{"formula": "NaMgAlO3", "sg": "C2/c", "xc": "r2SCAN", "mean distance from the Al site to its 3 nearest neighbours [Å]": 1.701}